DFT results

Formula	System	Method	Remark	Lower limit of log10 of the uptake rate on nitrided Si over that on SiOCH at 250 °C	Lower limit of log10 of the uptake rate on nitrided Si over that on SiOCH at 350 °C	Upper limit on the log10 ratio of the uptake rate on nitrided Si to that on SiOCH at 250 °C	Upper limit on the log10 ratio of the uptake rate on nitrided Si to that on SiOCH at 350 °C
Si(100)-(2×1), with one NH2 and one H on each dimer, and every NH2 on the same side of the row versus methylated amorphous SiO2 (a model of SiOCH), with 2.8 Si-CH3 and 1.4 OH per nm²	initial uptake of tricarbonyl(2,3-dimethylbutadiene)ruthenium with no inhibitor, precursor at 10 Pa	transition-state theory on HSE06-D3(BJ)//r2SCAN+rVV10 (no better than guessing on published processes)	r2SCAN+rVV10 missed its lab check on sticking probabilities; first steps on ideal surfaces, not a film's selectivity; one patch of a glass that a learned potential made; the limits are for a further step that takes 1 s or no time; the slab may have a lower form; this approach missed its lab check on selectivity; uptake on SiOCH may be too low	-3.4	-2.5	-1.2	0.4